{"compound": "monazite-type calcium sulphate", "method": "r²SCAN+rVV10", "bulk modulus [GPa]": 82, "experiment": "CaSO4 (anhydrite, Cmcm): bulk modulus = 54 GPa"}
{"compound": "Be2(BO3)(OH)·H2O", "space_group": "P1, triclinic", "method": "r2SCAN", "bulk modulus [GPa]": 78}
{"compound": "Ni5Ge3", "space_group": "C2/c, monoclinic", "method": "r2SCAN", "bulk modulus [GPa]": 178}
{"compound": "Ba3SnTe", "space_group": "Pnma", "method": "r2SCAN", "bulk modulus [GPa]": 22}
{"compound": "TiGeO4", "space_group": "P2_12_12, orthorhombic", "method": "r²SCAN+rVV10", "bulk modulus [GPa]": 251}
{"compound": "FeK2O3", "space_group": "Pbcn, orthorhombic", "method": "r²SCAN+U", "bulk modulus [GPa]": 59}
{"compound": "Fe2P-type Mn2P", "space_group": "P-62m", "method": "r2SCAN", "bulk modulus [GPa]": 111}
{"compound": "Mg5Pd5Sb", "space_group": "Pmm2", "method": "r²SCAN+rVV10", "bulk modulus [GPa]": 98}
{"compound": "HgAg2P8", "space_group": "P2_1/c, monoclinic", "method": "r2SCAN", "bulk modulus [GPa]": 58}
{"compound": "Lu6Th2V5Re3B32", "space_group": "Pm", "method": "r2SCAN", "bulk modulus [GPa]": 226}
{"compound": "Au2PdSiSe4", "space_group": "Ibam, orthorhombic", "method": "r²SCAN+rVV10", "bulk modulus [GPa]": 28}
{"compound": "Y2LaSr2Se4I2", "space_group": "P-3m1, trigonal", "method": "r²SCAN+rVV10", "bulk modulus [GPa]": 36}